We ran PBEsol+DMFT on V$_2$MoSi [#131] and found that its calculated energy band gap is 0.00 eV.

When Ca$_4$MgIn$_3$ [#166] is calculated with mBEEF, the calculated energy band gap is 0.00 eV.

We ran DFT (LDA) on MoAl$_2$ [#63] and found that its calculated energy band gap is 0.00 eV. In the lab, MoAl2 (phase not stated) shows a band gap of 0 eV (metallic, no gap).

When the (0 1 0) surface plane of Zr$_3$Ir$_2$NiZnAl$_2$ [#38] (12.2 Å thick film) is calculated with DFT-PBEsol, the calculated energy band gap is 0.00 eV.

When the (110) surface of SrPo [Fm-3m] (11.9 Å film) is calculated with HSEsol, the calculated energy band gap is 1.55 eV.

When the (1 0 0) surface plane of ScRu$_2$P$_2$ [#139] (6.0 Å thick film) is calculated with hybrid DFT (HSE06), the calculated energy band gap is 0.00 eV.

We ran r2SCAN+D3(BJ) on Ca$_2$Cu$_3$Ga [#194] and found that its calculated energy band gap is 0.00 eV.

When the (010) surface of LaRuSi2 [P21/m] (4.1 Å film) is calculated with HISS+SOC, the calculated energy band gap is 0.00 eV.

When a film with its surfaces parallel to the (110) planes of Ir$_4$Rh$_4$Ni (around 11 Å in thickness, indices relative to the ordered structure's axes, outermost Ir exchanged for Pd) is calculated with DFT (r2SCAN), the calculated energy band gap is 0.00 eV.

When Rb2NaRhCl6 [P-3m1] is calculated with LDA (VWN), the calculated energy band gap is 1.67 eV.

When a film with its surfaces parallel to the (001) planes of ZrAg$_4$ (film thickness ~14 Å, {110}-oriented with respect to the parent cubic axes, Au in place of the outermost Ag) is calculated with hybrid DFT (HSE06), the calculated energy band gap is 0.00 eV.

When the (11$\bar{2}$0) surface plane of Ni$_2$Ag$_2$In$_5$Bi [#156] (9.0 Å thick film) is calculated with DFT-PBEsol, the calculated energy band gap is 0.00 eV.